MgO2V (C2/m, no. 12) by mBJ => m_e* 1.57 mₑ
Ag2SbAlS4 (I-4) by BEEF-vdW => m_e* 0.87 mₑ